DFT results

[r2SCAN] Mg3Hf2Zr2 (Cmmm): nearest-neighbour spacing d(Hf–Hf) = 3.07 Å, nearest-neighbour spacing d(Mg–Mg) = 3.07 Å, nearest-neighbour spacing d(Zr–Zr) = 3.07 Å